Task: estimate the DFT-r2SCAN result for the (110) surface plane of Al5In (P4/mmm) (thickness t = 4.2 Å) (remark: doubtful).
Answer: DOS within ~0.2 eV of E_F 0.549 states/eV per atom